Relaxed structures from a DFT study of O2 adsorbed on Ru(10-15) precovered with 2.4 Me-amd per nm²

They can include metastable forms and reference structures, such as a clean host or a free molecule. Learned potentials proposed many of the starting structures, and made any amorphous part.

A slab (C16H36N8O2Ru100, net moment 1.7 μB), relaxed in rev-vdW-DF2 with the first 50 atoms held:
162
Lattice="14.2115 0 0 -6.4626 11.9131 0 0 0 25" pbc="T T F"
Ru 7.378 0.919 6
Ru 6.086 3.301 6
Ru 4.793 5.684 6
Ru 3.501 8.067 6
Ru 2.208 10.449 6
Ru 0.273 0.148 6.134
Ru -1.02 2.53 6.134
Ru -2.312 4.913 6.134
Ru -3.605 7.296 6.134
Ru -4.897 9.678 6.134
Ru 4.793 1.058 6.803
Ru 3.501 3.441 6.803
Ru 2.208 5.824 6.803
Ru 0.916 8.206 6.803
Ru -0.377 10.589 6.803
Ru 11.899 0.287 6.937
Ru 10.607 2.67 6.937
Ru 9.314 5.053 6.937
Ru 8.022 7.435 6.937
Ru 6.729 9.818 6.937
Ru 2.208 1.198 7.607
Ru 0.916 3.581 7.607
Ru -0.377 5.963 7.607
Ru -1.669 8.346 7.607
Ru -2.962 10.729 7.607
Ru 9.314 0.427 7.741
Ru 8.022 2.81 7.741
Ru 6.729 5.192 7.741
Ru 5.437 7.575 7.741
Ru 4.144 9.957 7.741
Ru -0.377 1.338 8.411
Ru -1.669 3.72 8.411
Ru -2.962 6.103 8.411
Ru -4.254 8.485 8.411
Ru -5.547 10.868 8.411
Ru 6.729 0.567 8.544
Ru 5.437 2.949 8.544
Ru 4.144 5.332 8.544
Ru 2.852 7.714 8.544
Ru 1.559 10.097 8.544
Ru 11.25 1.477 9.214
Ru 9.957 3.86 9.214
Ru 8.665 6.242 9.214
Ru 7.372 8.625 9.214
Ru 6.08 11.008 9.214
Ru 4.144 0.706 9.348
Ru 2.852 3.089 9.348
Ru 1.559 5.471 9.348
Ru 0.267 7.854 9.348
Ru -1.026 10.237 9.348
Ru 8.663 1.62 10.018
Ru 7.374 4.003 10.023
Ru 6.09 6.389 10.026
Ru 4.792 8.77 10.018
Ru 3.504 11.147 10.015
Ru 1.568 0.852 10.123
Ru 0.281 3.23 10.126
Ru -1.014 5.614 10.122
Ru -2.307 7.995 10.123
Ru -3.595 10.379 10.121
Ru 6.073 1.755 10.764
Ru 4.786 4.145 10.779
Ru 3.497 6.527 10.759
Ru 2.202 8.908 10.786
Ru 0.916 11.295 10.765
Ru 10.598 5.74 10.939
Ru 9.297 8.137 10.947
Ru 8.013 10.518 10.94
Ru 13.172 0.997 10.955
Ru 11.883 3.364 10.956
Ru -0.403 9.037 11.647
Ru -1.682 11.424 11.649
Ru 10.579 1.117 11.701
Ru 3.49 1.887 11.651
Ru 9.281 3.495 11.726
Ru 2.195 4.265 11.651
Ru 7.997 5.88 11.732
Ru 0.897 6.647 11.655
Ru 6.701 8.274 11.732
Ru 5.427 10.656 11.721
Ru 0.878 2.027 12.343
Ru -0.412 4.388 12.346
Ru -1.71 6.788 12.345
Ru -2.999 9.166 12.342
Ru -4.272 11.543 12.328
Ru 7.927 1.242 12.476
Ru 6.67 3.597 12.468
Ru 5.381 6.029 12.465
Ru 4.079 8.375 12.479
Ru 2.787 10.771 12.468
Ru 11.343 4.599 13.119
Ru 9.997 6.966 13.085
Ru 8.697 9.375 13.138
Ru 12.518 2.206 13.153
Ru 1.608 8.584 13.214
Ru 7.507 11.747 13.154
Ru 5.444 1.371 13.303
Ru 4.189 3.848 13.283
Ru 2.85 6.175 13.282
Ru 0.307 10.941 13.292
H 5.234 11.736 14.71
N 11.302 1.885 14.809
H 3.101 1.669 14.942
H 7.813 7.212 14.869
H 9.989 0.213 14.972
N 10.638 4.107 14.951
H 6.555 3.617 15.091
N 7.966 9.287 15.05
C 11.024 0.509 15.234
N 4.975 0.774 15.197
N 4.613 4.386 15.234
N 7.732 11.586 15.197
N 2.804 5.833 15.292
H 10.273 6.141 15.294
N 0.222 11.121 15.331
H 0.425 1.707 15.374
C 10.537 2.837 15.371
H 8.812 5.105 15.432
H 1.009 6.896 15.39
H 1.888 9.878 15.543
C 9.894 5.155 15.642
C 7.675 7.982 15.641
C 3.687 1.208 15.748
C 7.738 10.386 15.789
H 8.755 1.805 15.934
C 5.863 3.968 15.873
C 3.773 5.158 15.935
C -0.747 11.833 15.925
C 0.097 0.879 16.019
H 6.622 7.914 15.974
H 3.114 0.345 16.128
C 1.761 6.486 16.079
C 1.113 10.331 16.18
H 11.163 0.378 16.323
C 9.516 2.451 16.41
H 6.347 4.8 16.413
H 13.344 1.18 16.461
H 8.335 7.753 16.497
H 3.798 1.954 16.556
H 5.724 3.131 16.577
H 10.058 5.135 16.734
H 1.242 5.771 16.742
H 2.159 7.313 16.695
H 0.574 9.519 16.7
H 0.837 0.754 16.828
H 8.997 3.31 16.84
H 1.621 10.954 16.938
H 9.96 1.875 17.235
C 7.475 10.237 17.266
C 3.909 5.301 17.43
H 6.614 9.57 17.425
C -1.01 11.642 17.397
H -1.415 10.634 17.588
H 4.216 6.328 17.692
H 7.252 11.194 17.745
H 4.751 0.468 17.791
H 8.334 9.777 17.781
H 4.64 4.607 17.853
H 2.941 5.124 17.919
H -0.077 11.735 17.969
O 6.846 2.473 18.723
O 7.362 3.607 18.907
